wurtzite-derived TiZnN₂ (at 300 K) was studied in DFT-r2SCAN, where its ω at 50% κ_ph accumulation equals 62 1/cm and its ω at 90% κ_ph accumulation equals 117 1/cm.
BeP2 (P41212) was studied in r²SCAN with spin–orbit coupling, where its intrinsic S at T = 900 K (DOS scattering model) equals -167 μV/K.
Nb3Sb2Te5 (I-43m) (at 600 K) was studied in DFT-r2SCAN, where its ω at 50% κ_ph accumulation equals 49 1/cm and its ω at 90% κ_ph accumulation equals 100 1/cm.
Within r²SCAN+U, Cu8Fe2O5(PO4)4 (C2) is found to have a shortest P–O bond length of 1.52 Å, a shortest Cu–O bond length of 1.90 Å and a shortest Fe–O bond length of 1.97 Å.
Within r²SCAN with spin–orbit coupling, monoclinic Zn₂Cd₂TeSe₃ (C2) is found to have a relaxation-time-normalized electrical conductivity of the undoped crystal along its most conductive axis at 600 K of 3.9e-05 ×10¹⁸ per Ω m s, a relaxation-time-normalized electrical conductivity of the undoped crystal along its most conductive axis at 900 K of 0.0034 ×10¹⁸ per Ω m s, a σ/τ (no doping, second principal direction, T = 600 K) of 3.7e-05 ×10¹⁸ per Ω m s, a σ/τ (no doping, second principal direction, T = 900 K) of 0.0032 ×10¹⁸ per Ω m s, an intrinsic conductivity per relaxation time σ/τ at 600 K along the least conductive axis of 3.6e-05 ×10¹⁸ per Ω m s and an intrinsic conductivity per relaxation time σ/τ at 900 K along the least conductive axis of 0.0031 ×10¹⁸ per Ω m s.
A15 V₃Sb (Pm3̄n) was studied in PBEsol with spin–orbit coupling, where its root-mean-square Fermi velocity equals 0.22 ×10⁶ m/s, its ħω_ln equals 23 meV, its coupling-weighted RMS phonon energy equals 27 meV, its λ⟨ω²⟩ equals 260 meV², its λ-weighted median phonon energy equals 29 meV and its high-energy cut-off of the phonon spectrum equals 35 meV.
Within r²SCAN+U, trigonal RuCoBiO₆ (P312) (at 300 K) is found to have a wavenumber below which modes carry 50% of the heat in a polycrystal with 100 nm grains of 85 1/cm and a wavenumber below which modes carry 90% of the heat in a polycrystal with 100 nm grains of 305 1/cm.
Within r²SCAN with spin–orbit coupling, tetragonal PbPt₅Si (P4/mmm) (remark: The undoped crystal's own electrons and holes change the coefficient by 10 μV/K or more up to 10²¹ per cm³ at 300 K, up to 10²¹ at 600 K and up to 10²¹ at 900 K, and the second set's often at heavier doping and lower temperature too. Those values, of which some even have their sign reversed, hang on the overlap, and on giving electrons and holes the same relaxation time. HSE06 gives these bands no gap) is found to have an intrinsic carrier concentration n_i at T = 300 K of 1.1e+21 cm^-3, an intrinsic carrier concentration n_i at T = 600 K of 1.1e+21 cm^-3 and an intrinsic carrier concentration n_i at T = 900 K of 1.2e+21 cm^-3.